Computed values

V2O5 (C2/m), (20-3) surface / r2SCAN meta-GGA / specific surface energy: 0.12 J m-2
monoclinic C6H2O2N4Se9S2 (C2), (11-1) face / r2SCAN+rVV10 (remark: perhaps lowered by a distortion) / specific surface energy: 0.16 J m-2
Mn2O3 (R-3), (01-12) surface / r2SCAN+U (remark: perhaps lowered by a distortion) / specific surface energy: 1.20 J m-2
Ti2CrCoAs2 (P21/m), (20-1) surface / r2SCAN+rVV10 / specific surface energy: 2.15 J m-2